First-principles data

Within PBEsol, Au4PbSiP2Sb2 (#38) is found to have a ⟨d_NN⟩ for Si of 2.328 Å.